Calculated properties

| crystal | symmetry | functional | result |
|---|---|---|---|
| Pd4AuCu intermetallic | P4/mmm, #123 | r2SCAN+rVV10 | density of states within about 0.2 eV of the Fermi level 1.208 states/eV per atom |
| TaMo2S5Se | P3m1, #156 | vdW-DF2 | energy of formation -0.93 eV per atom |
| MgAg2SnS4 (magnesium silver tin sulfide) | P-42m, #111 | LDA | energy of formation -0.60 eV per atom |
| BaPdP (barium palladium phosphide) | P6_3/mmc, #194 | r2SCAN | resistivity from phonons at 300 K (in the basal plane) 22.37 μΩ cm; electron-phonon coupling constant λ 0.490; electrons' mean free path at 300 K 5.830 nm |